Calculated properties

## monoclinic zirconium(IV) oxide (P21/c), defect pair of Si at the Zr position and C at the O position (Si_Zr–C_O)
HSE06 results
remark: the host may rearrange around C_O(+4)
binding energy E_b (positive = bound) for C_O^•••• + Si_Zr^× ⇌ (C_O–Si_Zr)^••••: 3.00 eV

## bixbyite diindium trioxide (Ia-3), defect pair of Hf at the In position and C at the O position (Hf_In–C_O)
HSE06 results
binding energy E_b (positive = bound) for C_O^•• + Hf_In^• + 3 e⁻ ⇌ (C_O–Hf_In)^×: -0.28 eV

## cubic scandium sesquioxide (Ia-3), defect pair of the H interstitial and an O vacancy (H_i–V_O)
HSE06 results
binding energy E_b (positive = bound) for V_O^•• + H_i^• ⇌ (V_O–H_i)^•••: -0.35 eV
binding energy E_b (positive = bound) for V_O^× + H_i′ ⇌ (V_O–H_i)′: 0.25 eV

## monoclinic hafnium(IV) oxide (P21/c), defect pair of N at the O position and F at the O position (N_O–F_O)
HSE06 results
remark: F_O–N_O(+6) may not be converged; the host may rearrange around N_O(+6); N_O(+6) may not be converged
binding energy E_b (positive = bound) for Fermi level at the host's own trapped hole's level: -1.04 eV

## rutile germanium(IV) oxide, defect pair of a Ge vacancy and Sb at the Ge position (V_Ge–Sb_Ge)
r2SCAN results
remark: v_Ge can rearrange into a lower defect
binding energy E_b (positive = bound) for Sb_Ge^• + V_Ge′′′ ⇌ (Sb_Ge–V_Ge)′′: 1.61 eV

## A-type lanthanum sesquioxide, defect pair of N at the O position and Ge at the La position (N_O–Ge_La)
r2SCAN results
remark: some electrons of Ge_La–N_O(-4) may be the host's own
binding energy E_b (positive = bound) for Ge_La′′′ + N_O′ ⇌ (Ge_La–N_O)′′′′: 0.30 eV

## gallium mononitride, defect pair of the H interstitial and S at the N position (H_i–S_N)
HSE06 results
binding energy E_b (positive = bound) for S_N^• + H_i^• ⇌ (S_N–H_i)^••: -0.50 eV
binding energy E_b (positive = bound) for S_N^• + H_i′ ⇌ (S_N–H_i)^×: 0.81 eV

## gallium monoarsenide, defect pair of Te at the As position and O at the As position (Te_As–O_As)
HSE06 results
remark: the host may rearrange around O_As–Te_As(0); the host may rearrange around O_As(-1)
binding energy E_b (positive = bound) for O_As′ + Te_As^• ⇌ (O_As–Te_As)^×: 0.86 eV

## diamond cubic Si (Fd-3m), Sn on Si's site next to Zn on Si's site
HSE06 results
binding energy E_b (positive = bound) for Sn_Si^× + Zn_Si^× ⇌ (Sn_Si–Zn_Si)^×: 0.43 eV
binding energy E_b (positive = bound) for Sn_Si^× + Zn_Si′ ⇌ (Sn_Si–Zn_Si)′: 0.30 eV
binding energy E_b (positive = bound) for Sn_Si^× + Zn_Si′′ ⇌ (Sn_Si–Zn_Si)′′: 0.00 eV

## 2H-MoS2 (P63/mmc), N on S's site next to a vacancy of Mo
r2SCAN results
remark: N_S–v_Mo can rearrange into a lower defect
binding energy E_b (positive = bound) for N_S^× + V_Mo^× ⇌ (N_S–V_Mo)^×: 0.12 eV

## monoclinic indium gallium zinc oxide (P2/m), defect pair of a Ga vacancy and a Zn-on-Ga antisite (V_Ga–Zn_Ga), alloy in an ordered configuration
PBE0 results
remark: v_Ga(-2) can rearrange into a lower defect; v_Ga can rearrange into a lower defect
binding energy E_b (positive = bound) for Zn_Ga′ + V_Ga′′ ⇌ (Zn_Ga–V_Ga)′′′: -0.45 eV

## monoclinic ordered Hf0.5Zr0.5O2 (Pc), defect pair of Ta at the Hf position and Al at the Hf position (Ta_Hf–Al_Hf), alloy in an ordered configuration
HSE06 results
remark: some electrons of Al_Hf–Ta_Hf(-5) may be the host's own; Al_Hf–Ta_Hf(-5) may not be converged; some electrons of Ta_Hf(-4) may be the host's own
binding energy E_b (positive = bound) for Fermi energy at the conduction band edge: -0.21 eV

## zinc-blende SiGe (F-43m), vacancy of Si next to interstitial H, an ordered alloy
r2SCAN results
binding energy E_b (positive = bound) for V_Si^× + H_i^• ⇌ (V_Si–H_i)^•: 1.65 eV
binding energy E_b (positive = bound) for V_Si′ + H_i^• ⇌ (V_Si–H_i)^×: 1.88 eV
binding energy E_b (positive = bound) for V_Si^× + H_i′ ⇌ (V_Si–H_i)′: 1.97 eV
binding energy E_b (positive = bound) for V_Si′ + H_i′ ⇌ (V_Si–H_i)′′: 1.53 eV
binding energy E_b (positive = bound) for V_Si′′ + H_i′ ⇌ (V_Si–H_i)′′′: 1.28 eV

## 2H-tungsten(IV) selenide (P63/mmc), defect pair of Nb at the W position and N at the Se position (Nb_W–N_Se)
HSE06 results
binding energy E_b (positive = bound) for N_Se^× + Nb_W′ + h⁺ ⇌ (N_Se–Nb_W)^×: 0.35 eV
binding energy E_b (positive = bound) for N_Se^× + Nb_W′ ⇌ (N_Se–Nb_W)′: -0.01 eV
binding energy E_b (positive = bound) for N_Se′ + Nb_W′ ⇌ (N_Se–Nb_W)′′: -0.50 eV

## C (Fd-3m), Mg on C's site next to Si on C's site
HSE06 results
binding energy E_b (positive = bound) for Fermi energy at the valence band edge: 1.24 eV
binding energy E_b (positive = bound) for Fermi energy at mid-gap: 1.86 eV
binding energy E_b (positive = bound) for Fermi energy at the conduction band edge: -1.62 eV
binding energy E_b (positive = bound) for neutral defects: 2.41 eV

## 4H-carborundum, defect pair of a C vacancy and B at the Si position (V_C–B_Si)
r2SCAN results
binding energy E_b (positive = bound) for B_Si′ + V_C^•• ⇌ (B_Si–V_C)^•: 2.30 eV
binding energy E_b (positive = bound) for B_Si′ + V_C^• ⇌ (B_Si–V_C)^×: 1.77 eV
binding energy E_b (positive = bound) for B_Si′ + V_C^× ⇌ (B_Si–V_C)′: 0.92 eV